When an O atom (bonded to 3 In; 3.20 Å from the defect) at an O vacancy (charge 0; the missing O was bonded to 1 In and 2 Ga; nearest metals Ga at 1.5 Å, Ga at 1.7 Å, In at 2.4 Å, In at 3.2 Å and Ga at 3.6 Å) in amorphous InGaZnO4 (cooled at 3 K/ps) is calculated with HSE06 on r2SCAN geometries (remark: such values missed their lab check; a learned potential made the glass), the ¹⁷O NMR quadrupolar coupling parameter C_Q is 4.91 MHz.